At the r2SCAN ΔSCF level, a complex of a Nb-for-Hf substitution and an Al-for-Hf substitution (NbHf–AlHf) in baddeleyite-type hafnium oxide (charge 0, atom: Nb with 7 O at 1.93 to 2.31 Å, part of the defect) (remark: such values missed their lab check, which had only other elements) shows a Nb 3d binding energy minus that of niobium substituting for hafnium in charge state +1 of -0.45 eV, a Nb 3d BE shift due to initial-state effects, relative to the Nb-on-Hf defect at q = +1 of -0.47 eV and a final-state component of the Nb 3d CLS (vs. Nb_Hf with q = +1) of 0.02 eV.